DFT results

At the transition-state theory on HSE06-D3(BJ)//r2SCAN+rVV10 level, the reaction O-[C6H15Si]* + HfCp(NMe2)3 → O-Hf(C5H5)(NMe2)2* + [C6H15Si]NMe2 (HfCp(NMe2)3 = (cyclopentadienyl)tris(dimethylamido)hafnium) at a full inhibitor layer of butyl(dimethylamino)dimethylsilane (bound by SiMe2(nBu)(NMe2) + H* → SiC6H15* + C2H7N; 2.1 per nm²) on amorphous SiO2 with 4.1 OH per 100 Å² of surface (1.45 nm² supercell, gas pressure 10 Pa) (remark: not checked against measurements; a higher saddle may lie on the way; a spectator ligand has slipped on or left its metal; from a constrained structure, not a true saddle; one patch of a glass that a learned potential made; the separated products may be too high; the slab has a lower form; with estimated vibrations) shows a log₁₀ of the net reaction rate per surface site (s⁻¹) at 150 °C, side reactions ignored of -33.3, a log₁₀ of the net reaction rate per surface site (s⁻¹) at 250 °C, side reactions ignored of -27.8 and a log₁₀ of the net reaction rate per surface site (s⁻¹) at 350 °C, side reactions ignored of -24.0.